| formula | space group | functional | density of states N(E) averaged over approximately EF ± 0.2 eV [states/eV per atom] |
|---|---|---|---|
| Ga5Ge | Cmmm | DFT-r2SCAN | 0.343 |